With B3LYP, we obtain for MgFe2O4 [Imma] a computed least direct gap of 3.04 eV.